Calculated properties

With PBEsol+D3(BJ), we obtain for AgIn [Pm-3m] (remark: doubtful: it includes the strain energy of another functional's geometry) an energy relative to the P4mm structure of 18.81 meV/atom. With DFT-r2SCAN, we obtain for cubic lead hafnate [Pm-3m] an energy relative to the P4mm structure of 24.13 meV/atom.